* a Si dangling bond (backed by two N and one O) with P in place of the Si near the interface of Si4O5N2 on Si(001), 1.9 Å into the amorphous Si4O5N2 from interface 1: r2SCAN (remark: one site in one model; not checked against measurements) passivation reaction energy (negative if exothermic) exchanging atoms with black P and Si (Fermi level at mid-gap of Si) 1.08 eV